Computed values

monoclinic In₂Co₃O₈ (C2/m), neutral cobalt vacancy (V(Co)) (site 2 of 2), supercell size: 26 atoms, reference: pure elements / DFT (LDA) (remark: doubtful: it includes the strain energy of another functional's geometry) / E_form: 5.09 eV
cubic Al₂Ta₃C (P4₁32), nitrogen substitutional on carbon (N(C)), sublattice concentration 1/4 / DFT-r2SCAN / a-axis length: 7.048 Å / average distance from the dopant site to its 6 nearest neighbors: 2.193 Å / change in cell volume per atom: -0.617 %
orthorhombic Pd₂O₃ (Cmmm), neutral interstitial palladium (Pdᵢ), 30-atom cell, Pd-rich growth conditions / optB88-vdW (remark: doubtful: it includes the strain energy of another functional's geometry) / E_form: 3.24 eV
monoclinic Zn₃Cu₂Au₄ (C2/m), (001)-oriented surface, d_slab = 17.7 Å / DFT-PBEsol / WF: 4.65 eV
orthorhombic ordered Mg₀.₂₅Zn₀.₂₅Hg₀.₅Se₀.₂₅Te₀.₇₅ (Pmm2) / DFT-PBEsol / mean nearest-neighbour (NN) distance of mercury for a coordination number of 4: 2.775 Å
Mg2LaZn2Sn2, (11-20) film, about 9 Å thick (on the ordered crystal's own axes), with In for the outermost Mg / DFT-PBEsol / WF: 3.87 eV
tetragonal Ni₂La₂O₅ (P4₂/m), (101)-oriented surface, d_slab = 8.3 Å / r²SCAN+rVV10 / ionisation energy: 4.24 eV
hexagonal AlCu₂Ba (P6₃/mmc), (101̄0)-oriented surface, d_slab = 11.1 Å / DFT-r2SCAN / WF: 2.75 eV
monoclinic ordered Sn₀.₈Ge₀.₂S₀.₂Se₁.₈ (Cm), free-standing 2D crystal, 1 monolayer / optB88-vdW / theoretical energy band gap: 0.55 eV
tetragonal Ga₄In₃ZnBa₂ (P4̄m2), neutral indium vacancy (V(In)) (4-fold site), 30-atom host supercell / DFT-r2SCAN / near-Fermi-level density of states (DOS, window half-width ≈ 0.4 eV): 0.351 states/eV per atom
In3AlGa2N5As (Cm) / DFT-PBEsol / theoretical energy band gap: 0.00 eV
La2Ta2O5Se2 (I4/mmm), (101) surface, 8.0 Å film / DFT-HSE06 / ionisation energy: 5.24 eV
tetragonal Al₅MoNbTi (P4/mmm), neutral antisite aluminum on the molybdenum sublattice (Al(Mo)), 32-atom host supercell / DFT-r2SCAN / mean outward displacement of first-shell atoms from the defect site: -0.023 Å / maximum host-atom displacement: 0.065 Å
monoclinic Ti₃Cu₂O₈ (C2/m), neutral titanium vacancy (V(Ti)) (site 1 of 2), 26-atom host supercell / WC (remark: not the ground state) / theoretical widest band gap in the vicinity of the Fermi level: 1.397 eV / theoretical energy separation between the highest filled and lowest empty states: 0.000 eV
rock-salt BaO (Fm3̄m), gadolinium substitutional on barium (Gd(Ba)), sublattice concentration 1/16 / DFT-PBEsol (remark: doubtful) / total spin moment m_s of the cell: 6.222 Bohr magnetons / largest local magnetic moment (spin contribution): 6.870 Bohr magnetons
rhombohedral Au₃Na₂KAsP (R3m) / SG4 / V/N: 23.0 Å³/atom